First-principles data

When a surface Ru atom (bonded to 9 Ru, and to C of the adsorbate; level with the adsorbate-free surface's top heavy atom) beside reacted Ru(EtCp)2 (rearranged) on bare Ru(0001) (coverage 0.99 per nm²) is calculated with PBEsol ΔSCF on r²SCAN+rVV10 geometries (remark: its lab check passed, but had no case like this; other products may be lower), the core-level Ru 3d5/2 binding energy (from the Fermi level, calibrated to one measured line) is 279.75 eV and the core-level Ru 3d5/2 binding-energy shift (relative to the substrate's own line) is -0.24 eV.